beta-O₇Si₂Y₂ (110), 10.7 Å thin film by PET-OMat-S (machine-learned potential) → E_surf 0.92 J m-2